{"compound": "YAuIn", "space_group": "P31m", "system": "neutral Au vacancy (next to 6 In and 3 Y), 27-atom cell, from the pure elements", "method": "MACE-MPA-0 (machine-learned potential)", "formation enthalpy [eV]": 1.54}
{"compound": "zinc orthosilicate", "space_group": "I-42d", "system": "As_Si defect, 1 in 6", "method": "DFT-HSE06", "remark": "doubtful: it includes the strain energy of another functional's geometry", "substitution energy [eV]": 6.82}
{"compound": "Ca2Ru2O7", "space_group": "Imma", "system": "V_Ru^{0} defect (site 1 of 2), 44-atom cell", "method": "N12", "DOS within ~0.4 eV of EF [states/eV per atom]": 0.602, "near-EF spin polarization [%]": 12.75, "net spin magnetisation per cell [μB]": 6.456, "highest spin moment of any atom [μB]": 1.457}
{"compound": "TlInTiF6", "space_group": "Cm", "method": "DFT-PBEsol", "bulk modulus B [GPa]": 22}